According to PBEsol, the (11-20) hexagonal Ba2AgAuAs2 surface (space group P-6m2) (film 9.1 angstroms in thickness) has a γ_surf of 0.78 J/m^2.